{"formula": "Ta₃TeS", "sg": "Cmcm", "xc": "r2SCAN+D3(BJ)", "average bond length from S to its 5 closest atoms [Å]": 2.554}